First-principles data

r2SCAN run on Ca3AgAl3Sn2 (P-62m, no. 189) (remark: metallic, and in good metals electrons carry most of the heat) finished: electronic thermal conductivity from the Wiedemann–Franz law at 300 K = 22 W/(m·K), bulk/shear modulus ratio = 1.35, longitudinal sound velocity v_L = 5.09 km s⁻¹, transverse wave speed c_T = 3.11 km s⁻¹, average sound speed v_avg = 3.43 km s⁻¹, Debye characteristic temperature = 357 K, minimum lattice thermal conductivity κ_min = 0.77 W/(m·K)
r2SCAN run on SrZn2 (I41/amd) (remark: metallic, and in good metals electrons carry most of the heat) finished: electronic thermal conductivity from the Wiedemann–Franz law at 300 K = 23 W/(m·K), bulk/shear modulus ratio = 4.62, longitudinal sound velocity v_L = 3.28 km s⁻¹, transverse wave speed c_T = 1.34 km s⁻¹, average sound speed v_avg = 1.52 km s⁻¹, Debye characteristic temperature = 154 K, minimum lattice thermal conductivity κ_min = 0.39 W/(m·K)
r2SCAN run on HfTi7N8 (Fm-3m, no. 225) (remark: metallic, and in good metals electrons carry most of the heat) finished: electronic thermal conductivity from the Wiedemann–Franz law at 300 K = 34 W/(m·K), bulk/shear modulus ratio = 1.51, longitudinal sound velocity v_L = 9.09 km s⁻¹, transverse wave speed c_T = 5.39 km s⁻¹, average sound speed v_avg = 5.97 km s⁻¹, Debye characteristic temperature = 831 K, minimum lattice thermal conductivity κ_min = 2.4 W/(m·K)
r2SCAN run on Pd3In (Pm-3m) (remark: metallic, and in good metals electrons carry most of the heat) finished: electronic thermal conductivity from the Wiedemann–Franz law at 300 K = 74 W/(m·K), bulk/shear modulus ratio = 4.18, longitudinal sound velocity v_L = 4.34 km s⁻¹, transverse wave speed c_T = 1.85 km s⁻¹, average sound speed v_avg = 2.09 km s⁻¹, Debye characteristic temperature = 247 K, minimum lattice thermal conductivity κ_min = 0.70 W/(m·K)